We ran vdW-DF on a (110) film of PdNiCu4 (about 9 Å thick, with Au for the outermost Cu) and found that its work function is 5.07 eV. We ran r2SCAN meta-GGA on the (101) surface of Nb2Pt (space group I4/mcm) (6.0 Å film) and found that its work function is 4.32 eV. When Ru$_3$PtGeSi$_3$(110) (space group P4mm) (4.2 Å thick layer) is calculated with r²SCAN+SOC, the work function is 4.91 eV. We ran r²SCAN+SOC on La$_2$Pd$_6$P(0001) (space group R-3m) (5.7 Å thick layer) and found that its work function is 4.30 eV. When a slab cut parallel to the (0001) plane of BaMo$_3$Te$_3$ (approximately 11 Å thick, with Ca on the outermost Ba sites) is calculated with HSE06 hybrid DFT, the work function is 3.47 eV. We ran HSE06 hybrid DFT on Hf$_2$TaNi(110) (space group P4/mmm) (6.6 Å thick layer) and found that its work function is 4.12 eV. When IrPdSi$_2$(010) (space group P2$_1$/m) (3.5 Å thick layer) is calculated with r2SCAN meta-GGA, the work function is 4.73 eV. We ran HSE06 hybrid DFT on a slab cut parallel to the (001) plane of Mn$_2$Zn$_5$ (~10 Å slab cut parallel to the {11-23} planes of the hexagonal parent structure) (remark: not the ground state; doubtful) and found that its work function is 3.80 eV. We ran r2SCAN meta-GGA on Sc$_5$PtNi$_4$(110) (space group P4/mmm) (8.9 Å thick layer) and found that its work function is 3.53 eV. We ran HSE06 hybrid DFT on Ba$_2$Sr$_8$Mg(001) (space group C2/m) (8.7 Å thick layer) and found that its work function is 2.68 eV. We ran r²SCAN+rVV10 on NbPd$_2$(110) (space group I4/mmm) (9.4 Å thick layer) and found that its work function is 4.79 eV. When a (110) film of NbPt4Pd2 (about 11 Å thick (on the ordered crystal's own axes), with Ni for the outermost Pd) is calculated with DFT-LDA, the work function is 5.33 eV. We ran DFT (PBEsol) on a (010)-oriented surface of güggenite (MgCu$_2$O$_3$) (9.3 Å thick layer) and found that its work function is 5.49 eV. We ran optB88-vdW on a slab cut parallel to the (110) plane of Mg$_4$Ag$_5$Zn (approximately 9 Å thick, with Cd on the outermost Mg sites) and found that its work function is 4.45 eV. We ran DFT (PBEsol) on the (100) surface of LaAgO (space group P4/nmm) (10.0 Å film) and found that its work function is 2.44 eV. When GdCd$_3$(10-10) (space group P6$_3$/mmc) (11.4 Å thick layer) is calculated with HSEsol, the work function is 3.25 eV.